Computed values

vacuum-separated Hf0.5Zr0.5O2 (111) slab containing 4 cation planes and constructed from the non-centrosymmetric orthorhombic structure (space group Pca2_1), polar axis c, Hf and Zr in alternate planes, bare / HSE06 on r²SCAN+rVV10 geometries (remark: not checked against measurements) / energy of the crystal that it was cut from relative to the bulk monoclinic (P21/c) phase 66.5 meV per cation / vacuum level at the polarization's positive face minus that at its negative face -1.62 eV
vacuum-separated ZrO2 (011) slab containing 3 cation planes and constructed from the non-centrosymmetric orthorhombic structure (space group Pca2_1), polar axis c, bare, faces named by its polarization as cut / LDA on r²SCAN+rVV10 geometries (remark: not checked against measurements) / energy of the crystal that it was cut from relative to the bulk monoclinic (P21/c) phase 40.1 meV per cation
a free-standing (111) film of 3 cation layers cut from polar orthorhombic (Pca21) HfO2, polar axis c, in-plane lattice relaxed, with areas as cut, bare / LDA on r²SCAN+rVV10 geometries (remark: not checked against measurements) / energy of the crystal that it was cut from relative to the bulk monoclinic (P21/c) phase 48.6 meV per cation / vacuum level at the polarization's positive face minus that at its negative face -1.27 eV